With PBEsol on r²SCAN+rVV10 geometries, we obtain for a free-standing (001) film of 6 cation layers cut from polar orthorhombic (Pca21) HfO2 (polar axis c, with 1 NH3 taken up on each face per 26 Å² cell, faces named by its polarization as cut) (remark: not checked against measurements) a ΔE$_{bulk}$ of the parent phase relative to the m-phase (P21/c) of 60.0 meV per cation. With r²SCAN on r²SCAN+rVV10 geometries, we obtain for a free-standing ZrO$_2$ slab (parent phase: non-polar orthorhombic Pbcn, orientation: (101), cation layers: 3) (indices in the a, b, c = 5.0, 5.6, 5.2 Å setting, adsorbate-free) (remark: not checked against measurements) a ΔE$_{bulk}$ of the parent phase relative to the m-phase (P21/c) of 125.9 meV per cation.